## Au1 Ni1 Pd2 (P4/mmm), Ag-for-Au substitution, x_Ag = 25%
HSE06 results
average DOS within approximately ±0.4 eV of the Fermi level: 0.316 states/eV per atom
spin polarization near the Fermi level: -39.29 %
M_tot per cell: 6.973 μ_B
largest local spin magnetic moment μ_spin: 1.466 μ_B

## Sr2PdAl (R3m), neutral Al-on-Pd antisite, 28-atom cell
PBEsol results
remark: doubtful
average DOS within approximately ±0.4 eV of the Fermi level: 0.833 states/eV per atom

## Ag2 Al3 Cu2 (R3m), Ni-for-Cu substitution (next to 6 Al and 6 Cu), 1-in-8 replacement
HSE06 results
average DOS within approximately ±0.4 eV of the Fermi level: 0.240 states/eV per atom

## Al1 O1 Sr3 (Pm-3m), neutral O vacancy defect, 40-site supercell
OFR2 results
average DOS within approximately ±0.4 eV of the Fermi level: 0.723 states/eV per atom